Calculations on Ruddlesden–Popper FeSr2O3F with r2SCAN+U yield a theoretical band gap of 2.79 eV.
With HSE06, we obtain for the (111) surface of CsCN7 [P212121] (ending in half a plane of N over half a plane of N, CN (out of CN2), CsN (out of CsN2) and 2 N, from the bulk band edges) an ionization energy of 6.68 eV.
Calculations on a Li dopant on a Sn site in monoclinic Sn2InBi3Se8 [C2/m, no. 12] with DD-RSH-CAM yield a transition level above valence band (+1/-1) of 0.22 eV and a transition level below conduction band (+1/-1) of 0.37 eV.
With r2SCAN with HSE06 band edges, we obtain for a Co dopant on a C site in 3C-SiC (remark: further charges may be stable) a transition level above valence band (+2/+1) of 0.57 eV and a transition level below conduction band (+2/+1) of 1.66 eV.
Calculations on a F dopant on an O site in trigonal SnSrTeO6 [P312, no. 149] (growth conditions giving the lowest defect formation energy) with r2SCAN with HSE06 band edges yield a formation energy with Fermi level at valence band top (charge +1) of -1.70 eV, a formation energy with Fermi level at valence band top (charge 0) of 1.79 eV and a formation energy with Fermi level at valence band top (charge -1) of 5.37 eV.
With r2SCAN+rVV10, we obtain for a (100)-oriented orthorhombic Sn2BF7 surface [Pnma, no. 62] (outermost layer 2 F, subsurface SnB, F, 2 F, F and F, from the bulk band edges) an ionization energy of 7.34 eV.
Calculations on a (010)-oriented orthorhombic Ta2Sr2O7 surface [Cmcm, no. 63] (outermost layer Sr, subsurface 2 O) with r²SCAN yield a filled surface states above valence top of 0.11 eV and a tensile surface stress averaged over directions of 0.1 N/m.
Calculations on a Gd dopant on an Ac site in trigonal WAcTmO6 [P312, no. 149] with r2SCAN with HSE06 band edges (remark: further charges may be stable) yield an emission width at 300 K (electron capture at charge +1) of 0.72 eV.
Calculations on a neutral Rh vacancy in CsCl-type MgRh [Pm-3m] (Rh-rich) with r²SCAN yield a formation energy of 1.25 eV.
Calculations on a (100)-oriented orthorhombic YbSb2S4 surface [Pnma, no. 62] (outermost layer S, subsurface YbS and Sb) with r²SCAN yield a surface energy of 0.20 J/m2.
Calculations on the (10-11) surface of Cu6Zn3As4S12 [R3] (ending in S over Cu and Zn, from the bulk band edges) with HSE06 yield an electron affinity of 4.64 eV.
Calculations on diffusion of interstitial Na in orthorhombic YF3 (1+ charge state) with r²SCAN (remark: this method missed its lab check) yield a migration barrier (along [0 1 0]) of 1.22 eV.